DFT results

When tetragonal magnesium cobalt oxide MgCo2O4 (P4122) is calculated with r2SCAN (remark: without scattering by spins), the lattice thermal conductivity along a at 300 K by the Boltzmann equation in r2SCAN is 30.35 W/(m K), the lattice thermal conductivity along b at 300 K by the Boltzmann equation in r2SCAN is 30.35 W/(m K), the lattice thermal conductivity along c at 300 K by the Boltzmann equation in r2SCAN is 31.98 W/(m K), the mean lattice thermal conductivity with one isotope of each element at 300 K by the Boltzmann equation in r2SCAN is 31.16 W/(m K) and the lattice thermal conductivity in its best direction at 300 K by the Boltzmann equation in r2SCAN is 31.98 W/(m K).
In experiments on ZnO (P63mc), the thermal conductivity is 60 W/(m K) (wurtzite, in the basal plane) and the thermal conductivity is 54 W/(m K) (single crystal, along c, 300 K). We ran r2SCAN on the zinc oxide ZnO and found that its lattice thermal conductivity along a at 300 K by the Boltzmann equation in r2SCAN is 46.45 W/(m K), its lattice thermal conductivity along b at 300 K by the Boltzmann equation in r2SCAN is 46.45 W/(m K), its lattice thermal conductivity along c at 300 K by the Boltzmann equation in r2SCAN is 52.90 W/(m K), its free path beyond which half of the heat is carried at 300 K by the Boltzmann equation in r2SCAN is 120.0 nm, its mean lattice thermal conductivity with one isotope of each element at 300 K by the Boltzmann equation in r2SCAN is 53.85 W/(m K) and its share of the heat-carrying phonons' scattering that is by four-phonon collisions at 300 K by the Boltzmann equation in r2SCAN is 14.5 %.
When orthorhombic H2 S1 Th1 (Pmmn) is calculated with r2SCAN, the lattice thermal conductivity along a at 300 K by the Boltzmann equation in r2SCAN is 19.58 W/(m K), the lattice thermal conductivity along b at 300 K by the Boltzmann equation in r2SCAN is 14.35 W/(m K), the lattice thermal conductivity along c at 300 K by the Boltzmann equation in r2SCAN is 8.60 W/(m K), the free path beyond which half of the heat is carried at 300 K by the Boltzmann equation in r2SCAN is 56.1 nm, the mean lattice thermal conductivity with one isotope of each element at 300 K by the Boltzmann equation in r2SCAN is 14.21 W/(m K) and the share of the heat-carrying phonons' scattering that is by four-phonon collisions at 300 K by the Boltzmann equation in r2SCAN is 2.6 %.
We ran r2SCAN on triclinic La2 Mo2 O12 Tl1 V1 (P-1) and found that its lattice thermal conductivity along a at 300 K by the Boltzmann equation in r2SCAN is 0.93 W/(m K), its lattice thermal conductivity along b at 300 K by the Boltzmann equation in r2SCAN is 0.88 W/(m K), its lattice thermal conductivity along c at 300 K by the Boltzmann equation in r2SCAN is 0.63 W/(m K), its free path beyond which half of the heat is carried at 300 K by the Boltzmann equation in r2SCAN is 1.4 nm, its mean lattice thermal conductivity with one isotope of each element at 300 K by the Boltzmann equation in r2SCAN is 0.79 W/(m K) and its share of the heat-carrying phonons' scattering that is by four-phonon collisions at 300 K by the Boltzmann equation in r2SCAN is 25.1 %.
When orthorhombic ordered Ga0.5Al1.5O3 (Pna21) is calculated with r2SCAN, the lattice thermal conductivity along a at 300 K by the Boltzmann equation in r2SCAN is 7.84 W/(m K), the lattice thermal conductivity along b at 300 K by the Boltzmann equation in r2SCAN is 6.05 W/(m K), the lattice thermal conductivity along c at 300 K by the Boltzmann equation in r2SCAN is 5.18 W/(m K), the free path beyond which half of the heat is carried at 300 K by the Boltzmann equation in r2SCAN is 39.4 nm, the mean lattice thermal conductivity with one isotope of each element at 300 K by the Boltzmann equation in r2SCAN is 6.41 W/(m K) and the share of the heat-carrying phonons' scattering that is by four-phonon collisions at 300 K by the Boltzmann equation in r2SCAN is 14.2 %.
When ZnAl4ON4 (Cmc21) is calculated with r2SCAN, the lattice thermal conductivity along a at 300 K by the Boltzmann equation in r2SCAN is 57.12 W/(m K), the lattice thermal conductivity along b at 300 K by the Boltzmann equation in r2SCAN is 23.33 W/(m K), the lattice thermal conductivity along c at 300 K by the Boltzmann equation in r2SCAN is 55.77 W/(m K), the free path beyond which half of the heat is carried at 300 K by the Boltzmann equation in r2SCAN is 74.1 nm, the mean lattice thermal conductivity with one isotope of each element at 300 K by the Boltzmann equation in r2SCAN is 47.09 W/(m K) and the share of the heat-carrying phonons' scattering that is by four-phonon collisions at 300 K by the Boltzmann equation in r2SCAN is 4.0 %.
When SrY2Te4 (P2/m) is calculated with r2SCAN+rVV10, the lattice thermal conductivity along a at 300 K by the Boltzmann equation in r2SCAN is 3.99 W/(m K), the lattice thermal conductivity along b at 300 K by the Boltzmann equation in r2SCAN is 4.72 W/(m K), the lattice thermal conductivity along c at 300 K by the Boltzmann equation in r2SCAN is 3.02 W/(m K), the free path beyond which half of the heat is carried at 300 K by the Boltzmann equation in r2SCAN is 19.1 nm, the mean lattice thermal conductivity with one isotope of each element at 300 K by the Boltzmann equation in r2SCAN is 3.87 W/(m K) and the share of the heat-carrying phonons' scattering that is by four-phonon collisions at 300 K by the Boltzmann equation in r2SCAN is 7.1 %.
We ran r2SCAN on SmHfZr4GeNbO16 (P1) and found that its lattice thermal conductivity along a at 300 K by the Boltzmann equation in r2SCAN is 2.62 W/(m K), its lattice thermal conductivity along b at 300 K by the Boltzmann equation in r2SCAN is 2.41 W/(m K), its lattice thermal conductivity along c at 300 K by the Boltzmann equation in r2SCAN is 1.22 W/(m K), its free path beyond which half of the heat is carried at 300 K by the Boltzmann equation in r2SCAN is 3.6 nm, its mean lattice thermal conductivity with one isotope of each element at 300 K by the Boltzmann equation in r2SCAN is 2.09 W/(m K) and its share of the heat-carrying phonons' scattering that is by four-phonon collisions at 300 K by the Boltzmann equation in r2SCAN is 11.2 %.
When orthorhombic Cs2 Hg2 Sb4 Sn1 Zn1 (Pmn21) is calculated with r2SCAN (remark: without scattering by electrons; metallic, and in good metals electrons carry most of the heat; the lattice part leaves out scattering by electrons, so may be too high), the lattice thermal conductivity along a at 300 K by the Boltzmann equation in r2SCAN is 0.71 W/(m K), the lattice thermal conductivity along b at 300 K by the Boltzmann equation in r2SCAN is 0.47 W/(m K), the lattice thermal conductivity along c at 300 K by the Boltzmann equation in r2SCAN is 0.45 W/(m K), the mean lattice thermal conductivity with one isotope of each element at 300 K by the Boltzmann equation in r2SCAN is 0.55 W/(m K) and the lattice thermal conductivity in its best direction at 300 K by the Boltzmann equation in r2SCAN is 0.71 W/(m K).
We ran r2SCAN on MgGa2GeN4 (I-42m) and found that its lattice thermal conductivity along a at 300 K by the Boltzmann equation in r2SCAN is 91.07 W/(m K), its lattice thermal conductivity along b at 300 K by the Boltzmann equation in r2SCAN is 91.07 W/(m K), its lattice thermal conductivity along c at 300 K by the Boltzmann equation in r2SCAN is 91.73 W/(m K), its free path beyond which half of the heat is carried at 300 K by the Boltzmann equation in r2SCAN is 322.3 nm, its mean lattice thermal conductivity with one isotope of each element at 300 K by the Boltzmann equation in r2SCAN is 99.33 W/(m K) and its share of the heat-carrying phonons' scattering that is by four-phonon collisions at 300 K by the Boltzmann equation in r2SCAN is 2.4 %.
We ran r2SCAN on trigonal ordered Ba0.5Ca0.5SnTeO6 (P-3) and found that its lattice thermal conductivity along a at 300 K by the Boltzmann equation in r2SCAN is 7.81 W/(m K), its lattice thermal conductivity along b at 300 K by the Boltzmann equation in r2SCAN is 7.81 W/(m K), its lattice thermal conductivity along c at 300 K by the Boltzmann equation in r2SCAN is 2.88 W/(m K), its free path beyond which half of the heat is carried at 300 K by the Boltzmann equation in r2SCAN is 27.7 nm, its mean lattice thermal conductivity with one isotope of each element at 300 K by the Boltzmann equation in r2SCAN is 6.27 W/(m K) and its share of the heat-carrying phonons' scattering that is by four-phonon collisions at 300 K by the Boltzmann equation in r2SCAN is 5.6 %.
We ran r2SCAN+rVV10 on monoclinic ordered Au3Sn3.5Si1.5P6 (C2) and found that its lattice thermal conductivity along a at 300 K by the Boltzmann equation in r2SCAN is 0.34 W/(m K), its lattice thermal conductivity along b at 300 K by the Boltzmann equation in r2SCAN is 0.37 W/(m K), its lattice thermal conductivity along c at 300 K by the Boltzmann equation in r2SCAN is 0.38 W/(m K), its free path beyond which half of the heat is carried at 300 K by the Boltzmann equation in r2SCAN is 14.4 nm, its mean lattice thermal conductivity with one isotope of each element at 300 K by the Boltzmann equation in r2SCAN is 0.37 W/(m K) and its share of the heat-carrying phonons' scattering that is by four-phonon collisions at 300 K by the Boltzmann equation in r2SCAN is 24.3 %.
When orthorhombic Cs1 Dy1 Sb2 Te5 (Pnma) is calculated with r2SCAN+rVV10, the lattice thermal conductivity along a at 300 K by the Boltzmann equation in r2SCAN is 0.60 W/(m K), the lattice thermal conductivity along b at 300 K by the Boltzmann equation in r2SCAN is 1.13 W/(m K), the lattice thermal conductivity along c at 300 K by the Boltzmann equation in r2SCAN is 0.33 W/(m K), the free path beyond which half of the heat is carried at 300 K by the Boltzmann equation in r2SCAN is 13.4 nm, the mean lattice thermal conductivity with one isotope of each element at 300 K by the Boltzmann equation in r2SCAN is 0.69 W/(m K) and the share of the heat-carrying phonons' scattering that is by four-phonon collisions at 300 K by the Boltzmann equation in r2SCAN is 8.0 %.
We ran r2SCAN on CaGe2O5 (Pbam) and found that its lattice thermal conductivity along a at 300 K by the Boltzmann equation in r2SCAN is 7.68 W/(m K), its lattice thermal conductivity along b at 300 K by the Boltzmann equation in r2SCAN is 11.49 W/(m K), its lattice thermal conductivity along c at 300 K by the Boltzmann equation in r2SCAN is 11.96 W/(m K), its free path beyond which half of the heat is carried at 300 K by the Boltzmann equation in r2SCAN is 63.5 nm, its mean lattice thermal conductivity with one isotope of each element at 300 K by the Boltzmann equation in r2SCAN is 10.56 W/(m K) and its share of the heat-carrying phonons' scattering that is by four-phonon collisions at 300 K by the Boltzmann equation in r2SCAN is 3.4 %.
When monoclinic copper cadmium gallium sulfide CuCdGaS3 (Cm) is calculated with r2SCAN, the lattice thermal conductivity along a at 300 K by the Boltzmann equation in r2SCAN is 5.70 W/(m K), the lattice thermal conductivity along b at 300 K by the Boltzmann equation in r2SCAN is 7.25 W/(m K), the lattice thermal conductivity along c at 300 K by the Boltzmann equation in r2SCAN is 5.45 W/(m K), the free path beyond which half of the heat is carried at 300 K by the Boltzmann equation in r2SCAN is 121.7 nm, the mean lattice thermal conductivity with one isotope of each element at 300 K by the Boltzmann equation in r2SCAN is 6.33 W/(m K) and the share of the heat-carrying phonons' scattering that is by four-phonon collisions at 300 K by the Boltzmann equation in r2SCAN is 18.5 %.
We ran r2SCAN+rVV10 on trigonal Ge1 Sb1 Te3 (P-31m) and found that its lattice thermal conductivity along a at 300 K by the Boltzmann equation in r2SCAN is 2.17 W/(m K), its lattice thermal conductivity along b at 300 K by the Boltzmann equation in r2SCAN is 2.17 W/(m K), its lattice thermal conductivity along c at 300 K by the Boltzmann equation in r2SCAN is 0.86 W/(m K), its free path beyond which half of the heat is carried at 300 K by the Boltzmann equation in r2SCAN is 32.4 nm, its mean lattice thermal conductivity with one isotope of each element at 300 K by the Boltzmann equation in r2SCAN is 1.74 W/(m K) and its share of the heat-carrying phonons' scattering that is by four-phonon collisions at 300 K by the Boltzmann equation in r2SCAN is 8.6 %.